Computed values

We ran r2SCAN+rVV10 on Rb2OsI2Br4 (Fmmm, No. 69) and found that its effective mass of electrons is 2.60 m₀.